crystal	symmetry	system	method	calculated smallest direct gap [eV]
TlI3	#62	(010) surface plane, d_slab = 9.3 Å	hybrid DFT (HSE06)	2.419